Simulation summary

tetragonal SnScAl2 (P4/mmm), on the lattice of Mg2ScSn by DFT-r2SCAN (remark: doubtful) → average Fermi velocity 6.023 10⁵ m/s
orthorhombic Ga2Sb4N3As3 (Pmm2) by DFT-PBEsol → minimum optical phonon frequency ω_min at the Γ point (imaginary modes negative) -269.3 1/cm
YPb2SbO6 (C2/m) by DFT (LDA) → formation energy -2.26 eV atom⁻¹
trigonal Ti3S2Se2Te2 (P3m1) by DFT (LDA) → volume per atom 20.8 Å3/atom
Nb5Fe (P4/mmm), -0.8% biaxial strain in the (001) plane by TASK → total magnetic moment per atom 0.07 μB per atom
orthorhombic NaK2SbS2Se2 (Fmm2) by DFT-PBEsol (remark: doubtful: the cell and its end members may not have kept one structure) → mixing energy relative to Na3SbS2Se2 and K3SbS2Se2 in the Fmm2 structure -1.973 meV per atom
beta-tellurium(VI) oxide, -4.5% biaxial strain in the (11-20) plane by r2SCAN0+SOC → calculated minimum direct band gap 4.710 eV
triclinic InBi2AsTa4O16 (P1) by DFT-PBEsol → volume per atom 12.8 Å3/atom